* Sr4O3F2(001) surface (space group C2/m), film thickness 15.3 Å: DFT-LDA IP 4.99 eV
* Pd5Ag2Te (space group I4mm): optB88-vdW D(E) averaged from about 0.4 eV below to about 0.4 eV above EF 0.489 states/eV per atom
* YBiO4 (space group C2/c), (010) surface, 16.6 Å film: HSE06 hybrid DFT calculated energy band gap 2.50 eV
* potassium trifluorostannate(II) (KSnF3) (space group R-3), (10-11) facet, film thickness 10.7 Å: DFT-LDA IP 5.31 eV
* Ag6Cu (space group I4/mmm), Au-for-Ag substitution (Au_Ag) (site 1 of 3), 1 of 30 replaced: DFT-LDA (remark: doubtful: it includes the strain energy of another functional's geometry) energy of substitution -0.18 eV
* CoPt2(001) surface (space group Cmcm), film thickness 5.7 Å: optPBE-vdW magnetic moment 0.86 μ_B/atom
* LaPt4CuGa2(11-20) surface (space group R-3m), film thickness 10.6 Å: DFT (PBEsol) electron work function 4.54 eV
* MoIr, (110) film, about 10 Å thick ({100} on the underlying cubic axes): vdW-DF-cx D(E) averaged from about 0.2 eV below to about 0.2 eV above EF 0.984 states/eV per atom
* caesium tetrachloroaluminate (CsAlCl4) (space group Pnma): HSE06 hybrid DFT calculated largest energy gap near the Fermi level 6.828 eV, calculated HOMO-LUMO energy gap ΔEHL 6.828 eV
* Sr2Pd4GeBi3 (space group P-4m2), neutral Pd on the Bi site (Pd_Bi) (4-fold site), 30-atom supercell, referenced to the pure elements: SCAN (remark: doubtful: it includes the strain energy of another functional's geometry) E_form 0.52 eV
* Li2CdSiTe2Se2 (space group C2): DFT-LDA compression modulus 37 GPa
* AuAlS2(010) surface (space group P2/c), film thickness 3.5 Å: DFT (PBEsol) IP 5.30 eV
* Ta2CuS4 (space group P3m1), C substituting for S (site 4 of 4), 1 in 16: PET-MAD-S 1.6 (machine-learned potential) (remark: doubtful: it includes the strain energy of another functional's geometry) energy of substitution 3.32 eV
* Ca3Al2P4 (space group C2/c), Ga-for-Al substitution (Ga_Al), 1 of 8 replaced: r2SCAN meta-GGA energy of substitution 0.65 eV
* PtAu (space group Pmmn): PET-OMAD-S (machine-learned potential) shear modulus (VRH average) 32.57 GPa, Young's modulus (Voigt–Reuss–Hill average) 92.92 GPa, Poisson's ratio νH in the Hill approximation 0.426, isotropic aggregate VP 3.525 km s⁻¹, transverse sound velocity vt of the polycrystalline aggregate 1.263 km s⁻¹, elastic Debye temperature θD 169.8 K
* In4Bi3 (space group R-3), neutral In vacancy (site 2 of 3), 28-atom cell, In-rich: PET-MAD-S 1.6 (machine-learned potential) E_form 0.09 eV
* SnSSe, sheet: HSE06 hybrid DFT IP 6.89 eV
* Ca2Au3Zn6(10-10) surface (space group P-62m), film thickness 19.8 Å: r2SCAN meta-GGA surface energy γ 1.01 J/m^2
* Ca3FeN3 (space group P6_3/m), neutral Fe monovacancy (V_Fe), 28-atom supercell, referenced to the pure elements: r2SCAN meta-GGA (remark: doubtful) E_form 3.98 eV
* Rb3Mn2Br7 (space group I4/mmm), neutral Br vacancy (site 1 of 3), 24-atom cell: r2SCAN meta-GGA (remark: not the ground state) average outward displacement of the defect's nearest neighbors 0.314 Å, maximum displacement of a host atom from its unrelaxed position 0.314 Å
* TiCu2Al(10-10) surface (space group P6_3/mmc), film thickness 3.5 Å: optPBE-vdW electron work function 4.06 eV
* Sr2PtIn6 (space group P-3m1): r2SCAN meta-GGA enthalpy of formation -0.52 eV per atom
* Mg2SiO4 (space group P-3m1), Ga substituting for Si, 1 in 6: SevenNet-l3i5 (machine-learned potential) energy of substitution 4.62 eV
* wolframite-type gallium orthoniobate, Mo-for-Nb substitution (Mo_Nb), 1 of 8 replaced: r2SCAN+D3(BJ) total spin moment ms of the cell 1 μ_B, maximum local spin moment 0.561 μ_B